{"compound": "ZrO2 in the polar orthorhombic Pca2_1 structure doped with Si at 6.25% of cation sites and containing uncompensated O vacancies at 1.56% of O sites", "system": "fully relaxed (zero stress), one Zr30Si2O63 SQS realization, single ferroelectric domain, Voigt axes 1 ∥ long lattice vector and 3 ∥ P counted from fluorite", "method": "r²SCAN+rVV10", "remark": "not checked against measurements", "e33 [C/m2]": -1.59, "e31 [C/m2]": -1.35, "e32 [C/m2]": -1.35, "e15 [C/m2]": -0.18, "e24 [C/m2]": 0.79}
{"compound": "clean Mo(110)", "system": "ordered monolayer of the phosphonic acid C12H27O3P (R-PO(OH)2 → RPO3* + H2, R = dodecyl), packing density 3.58 molecules/nm², 1 per supercell", "method": "BEEF-vdW on rev-vdW-DF2 geometries", "remark": "this kind of calculation missed its lab check; such changes were mostly too negative", "work function change upon coating [eV]": -1.66}
{"compound": "the second transition state in the aqueous cleavage of the Sn-O bond of Sn(CH3)(OH)2-OSn(OH)2CH3 (a cluster model of a tin-oxo resist) by F⁻", "system": "3 further explicit waters, etchant at 1 mol/L, a path on which the metal first binds the new group; at this point: Sn-O breaks", "method": "ωB97M-V/SMD//B3LYP-D4", "bond order (Wiberg) of the Sn–O linkage to the departing fragment": 0.06, "IAO partial charge of the central Sn [e]": 1.85, "IAO partial charge of the leaving oxygen atom [e]": -0.94}
{"compound": "Ta_3 cluster adsorbed on a freestanding MoS2 monolayer with a top-side S vacancy concentration of 1/16", "system": "unreacted on the surface", "method": "GGA-PBEsol", "remark": "the same calculation in r2SCAN+rVV10 missed its lab check; rests on an intact structure that is metastable against reacting with the surface; the flat form isn't level", "energy of the heaped or upright form less the flat-lying form [eV]": 1.04}
{"compound": "W(110) at a terrace loading of 3.5 I/nm²", "system": "etch step *WI3 + *I → WI4(g) (the W is an adatom, and takes I from the terrace), in-plane supercell area: 1.13 nm2", "method": "rev-vdW-DF2//r²SCAN+rVV10", "remark": "not checked against measurements; other bonds change too", "barrier height [eV]": 0.30, "reverse activation energy from the adsorbed products [eV]": 0.04}
{"compound": "rutile TiO2 with 2 Ga for Ti and 1 O vacancy in 12 formula units", "system": "lowest arrangement found, stress-free, space group Pmm2, the ideal rutile cell's axes a ≤ b", "method": "GGA-PBEsol", "remark": "the same calculation in r2SCAN+rVV10 missed its lab check; the cell is polar, so this may be a frozen ferroelectric's response; its symmetry isn't settled; undoped rutile TiO2 comes out much too soft", "soft TO mode frequency for E ∥ a [cm⁻¹]": 67, "wavenumber of the soft transverse optical phonon polarised along b [cm⁻¹]": 67, "soft-mode frequency along the c axis [cm⁻¹]": 13, "Δε_soft/ε_ion along a": 0.39, "fraction of the b-axis ionic permittivity due to the soft mode": 0.39, "soft-mode share of the c-axis lattice permittivity": 0.69}
{"compound": "reactant complex (RC) for the ligand-exchange reaction Al(CH3)2Cl + AlH(CH3)2 → AlH(CH3)Cl + Al(CH3)3 in the gas phase", "system": "singlet spin state", "method": "ωB97X-D3(BJ)", "S_rel (298 K, 1 bar, separated reactants as zero) [J/(mol K)]": -189.4, "Al-Al bond length for the extra bond linking the two reactants [Å]": 2.81, "Al–Al Mayer bond order (additional bond between the reactants)": 0.17, "r(Cl–Al) for the extra bond linking the two reactants [Å]": 2.30, "Mayer bond index of the additional Cl–Al bond joining the two reactants": 0.61, "net charge of the first reactant fragment from Hirshfeld population analysis [e]": 0.01}
{"compound": "B1 NZr", "system": "substitutional silicon on the nitrogen site (Si_N)", "method": "RPBE", "remark": "not checked against measurements", "triply degenerate eigenvalue of the elastic dipole tensor (> 0 for dilatation of the crystal) [eV]": 21.7}
{"compound": "Nb2N", "space_group": "P-31m", "system": "Mo on Nb's site", "method": "r²SCAN", "remark": "not checked against measurements", "defect formation energy of dissolved Mo, chemical potentials fixed by bulk Mo and bulk Nb [eV]": 1.10}
{"compound": "Ge", "system": "substitutional silver atom (Ag_Ge), total magnetic moment 0 μB for q = +1 and 1 μB for q = 0", "method": "DD-r²SCAN", "remark": "the spin is unsure; depends on the cell's size", "ΔQ in the one-dimensional configuration coordinate diagram (+1/0) [amu^½ Å]": 2.53, "maximum atomic displacement between charge states +1 and 0 [Å]": 0.09}
{"compound": "OH/NH-terminated β-Si3N4(0001) (6.0 OH/nm², 6.0 NH/nm²)", "system": "etch step (*N)2SiF2 + HF(g) + NH3(g) → (*N)SiF3 + *NH + NH3(g) (HF breaking the Si-N back bond, with NH3 as the proton's relay; once the site has reacted with 1 HF; the site also has a dative bond to *NH2), lateral cell size: 1.50 nm²", "method": "r²SCAN+rVV10", "remark": "not checked against measurements; other bonds change too; the surface is metastable, as it has a lower form", "ΔE_rxn (separated reactants → separated products, best site found) [eV]": -1.81}
{"compound": "AlHF* dissociation to AlH* + F* on the (110) face of the γ phase of TiAl, Al-terminated", "method": "r²SCAN+rVV10//rev-vdW-DF2", "remark": "this method puts whole depositions too far uphill; the slab's lower magnetic state isn't used", "reaction energy E_rxn, non-interacting separate adsorbates [eV]": 0.33}
{"compound": "CHNH2(a) → CHNH(a) + H(a) on CoSi2(110)-Co/Si", "method": "r²SCAN+rVV10//rev-vdW-DF2", "remark": "not checked against measurements", "reaction energy E_rxn, non-interacting separate adsorbates [eV]": -0.11}
{"compound": "O-transfer step from adsorbed CF3C(O)CC(O)CF(O)O to the Cu(111) surface, CF3C(O)CC(O)CF(O)O* → CF3C(O)CC(O)CFO* + O*", "method": "harmonic transition-state theory on r²SCAN+rVV10//rev-vdW-DF2", "remark": "the same calculation in rev-vdW-DF2 missed its lab check on barriers", "log10 of the rate constant of the forward reaction in s⁻¹ at 200 °C": 7.2, "log10 of the rate constant of the forward reaction in s⁻¹ at 300 °C": 8.3, "log10 of the rate constant of the forward reaction in s⁻¹ at 400 °C": 9.0, "log10 of the backward rate constant in site⁻¹ s⁻¹ at 300 °C and unit coverages": 6.3}
{"compound": "amorphous phase of Mo50Al50", "system": "structure obtained by quenching the liquid", "method": "GGA-PBEsol", "remark": "a learned potential made the glass", "mass density ρ [g cm⁻³]": 6.62}
{"compound": "a layer of atomic H on the Si-terminated NiSi2(111) surface", "system": "9.8 H atoms/nm²", "method": "rev-vdW-DF2", "remark": "this method missed its lab check on pure metals", "mean adsorption energy per H atom (H taken from gaseous ½ H2, negative if exothermic) [eV]": -0.18}
{"compound": "Ru", "space_group": "P63/mmc", "system": "cleavage on the (0001) plane, cut between atomic planes 2.13 Å apart", "method": "r²SCAN", "rigid-body separation energy E_sep at a crack opening of 0.15 Å [J/m2]": 0.211, "rigid-body separation energy E_sep at a crack opening of 0.3 Å [J/m2]": 0.681, "rigid-body separation energy E_sep at a crack opening of 0.45 Å [J/m2]": 1.251, "rigid-body separation energy E_sep at a crack opening of 0.51 Å [J/m2]": 1.487, "rigid-body separation energy E_sep at a crack opening of 0.6 Å [J/m2]": 1.841, "rigid-body separation energy E_sep at a crack opening of 0.8 Å [J/m2]": 2.594}
{"compound": "a Ga dangling bond (backed by three N) with added H near the interface of SiO2 on GaN(1-100)", "system": "0.6 Å into the GaN from interface 1", "method": "r²SCAN", "remark": "one site in one model; a lower structure may be missing; the passivant doesn't stay bonded at the defect; the defect moves or rebonds away from this site; not checked against measurements", "final-minus-initial energy of the passivation reaction, exchanging atoms with molecular H2, at EF = Ev + Eg/2 of GaN [eV]": -0.04}
{"compound": "amorphous In-Ga-Zn oxide (In:Ga:Zn = 2:1:1)", "system": "12 O atoms (those within 4 Å of the defect) at interstitial H (charge -1; as H on metal; nearest metals Ga at 1.8 Å, In at 2.0 Å, Zn at 2.5 Å, In at 3.1 Å and Ga at 3.2 Å)", "method": "r²SCAN", "remark": "not checked against measurements; a learned potential made the glass; usually not the lowest form at this charge; without the cell's charged background, about 0.2 eV higher per unit of positive charge", "mean initial-state O 1s core-level shift (CLS) in binding energy vs. the same atoms without the defect [eV]": -0.05}
{"compound": "gas-phase dissociative ionization e⁻ + nPrNH2 → C2H5 + CH2NH2⁺ + 2 e⁻", "system": "parent molecule: propylamine", "method": "B2GP-PLYP-D3(BJ)//ωB97X-D3(BJ)", "remark": "this method's mean absolute error is over its lab check's limit", "reaction threshold energy from thermochemistry at 0 K [eV]": 9.56}
{"compound": "gas-phase reaction Sn(NMe2)4 + H2S → Sn(NMe2)3(SH) + HNMe2", "method": "transition-state theory on PBE0-D3(BJ)", "remark": "not checked against measurements; the reactants first form a complex; the barrier from the reactants' complex may be much higher", "log10(k′/s⁻¹), with k′ the pseudo-first-order rate constant at 100 Pa co-reactant and 200 °C": 5.1, "log10(k′/s⁻¹), with k′ the pseudo-first-order rate constant at 100 Pa co-reactant and 300 °C": 4.8, "log10(k′/s⁻¹), with k′ the pseudo-first-order rate constant at 100 Pa co-reactant and 400 °C": 4.6}
{"compound": "amorphous indium gallium oxide (1:5 In:Ga) with one O replaced by N", "system": "site: O, original first shell: 3 Ga at 1.91/2.06/2.07 Å + 1 In at 2.33 Å", "method": "HSE06 (relaxed in HSE06)", "remark": "a learned potential made the glass; not checked against measurements, and a related check on crystals missed; one site in one model", "donor level (+1/0) below Ec [eV]": 1.40, "acceptor level (0/-1) below Ec [eV]": 1.93, "transition level (+1/-1) above Ev [eV]": 1.56, "donor level (+1/0) above Ev [eV]": 1.83, "acceptor level (0/-1) above Ev [eV]": 1.30}
{"compound": "gaseous MgH2", "method": "PBE0-D3(BJ)", "Mg-L bond length (L bound through H) [Å]": 1.705, "IAO charge on the central Mg [e]": 1.23, "central-atom Mg charge from Bader charge analysis [e]": 1.53}
{"compound": "Cl⁻ formation from gaseous La(SiH3)Cl2 by electron-induced ion-pair dissociation, leaving La(SiH3)Cl⁺", "method": "PBE0-D3(BJ)//ωB97X-D3(BJ)", "remark": "not checked against measurements", "reaction threshold energy from thermochemistry at 0 K [eV]": 7.49}
{"compound": "the reaction AlFI* → AlF* + I* on Al-terminated Al3Ta(110)", "method": "RPBE//rev-vdW-DF2", "remark": "this method puts whole depositions too far uphill", "reaction energy E_rxn, non-interacting separate adsorbates [eV]": 0.28}
{"compound": "RhAl", "space_group": "Pm-3m", "system": "randomly placed interstitial O atoms, 11.8 per 100 lattice sites", "method": "LDA on PBEsol geometries", "remark": "not fully relaxed", "DOS at EF [states/(eV atom)]": 0.31}
{"compound": "amorphous In-Ga-Zn oxide (In:Ga:Zn = 1:1:4)", "system": "In atom (bonded to 5 O at 2.06 to 2.53 Å), defect-free, quenched sample 4", "method": "r²SCAN with semicore states", "remark": "such values missed their lab check, which had only other elements; a learned potential made the glass", "C_Q (e²qQ/h) of ¹¹⁵In [MHz]": 233}
{"compound": "the reaction Ni(CH3CH(CH2)CH3)(tmeda)Cl* → Ni(tmeda)Cl* + CH3CH(CH2)CH3* on Al/Ni-terminated NiAl(110)", "system": "tmeda: tetramethylethylenediamine", "method": "harmonic transition-state theory on r²SCAN+rVV10//rev-vdW-DF2", "remark": "the same calculation in rev-vdW-DF2 missed its lab check on barriers", "log10 of the rate constant of the forward reaction in s⁻¹ at 200 °C": 4.0, "log10 of the rate constant of the forward reaction in s⁻¹ at 300 °C": 5.6, "log10 of the rate constant of the forward reaction in s⁻¹ at 400 °C": 6.8, "log10 of the backward rate constant in site⁻¹ s⁻¹ at 300 °C and unit coverages": -2.7}
{"compound": "the reaction CH3C* → CH2C* + H* on Mo/Si-terminated tetragonal MoSi2(110)", "method": "rev-vdW-DF2", "remark": "not checked against measurements", "reaction energy E_rxn, non-interacting separate adsorbates [eV]": 0.33}
{"compound": "the gas-phase dissociative electron attachment e⁻ + AlH2(NHtBu) → AlH(NHtBu)⁻ + H", "method": "PBE0-D3(BJ)//ωB97X-D3(BJ)", "remark": "not checked against measurements", "reaction threshold energy from thermochemistry at 0 K [eV]": 2.48}
{"compound": "α-SiO2(0001) (quartz) with 9.7 geminal Si–OH groups per nm²", "system": "surface Si atom (bonded to 4 O; 2.8 Å below the surface's top heavy atom; one of 7 alike)", "method": "PBEsol ΔSCF on r²SCAN+rVV10 geometries", "remark": "its lab check passed, but had no case like this", "Si 2p3/2 XPS binding energy on the vacuum scale with single-line experimental calibration [eV]": 108.48, "Si 2p3/2 chemical shift referenced to the substrate's own Si 2p3/2 line [eV]": 0.05}
{"compound": "tetragonal strontium niobium oxide SrNb4O6", "space_group": "P4/mmm, no. 123", "system": "structure optimized with r2SCAN", "method": "r²SCAN + SOC", "ballistic-limit conductance per cross-sectional area, current crossing the (001) plane [×10¹⁵ S/m²]": 0.0408, "ballistic-limit conductance per cross-sectional area, current crossing the (100) plane [×10¹⁵ S/m²]": 0.354, "ballistic-limit conductance per cross-sectional area, current crossing the (110) plane [×10¹⁵ S/m²]": 0.357, "ballistic-limit conductance per cross-sectional area, current crossing the (101) plane [×10¹⁵ S/m²]": 0.343, "ballistic-limit conductance per cross-sectional area, current crossing the (111) plane [×10¹⁵ S/m²]": 0.352}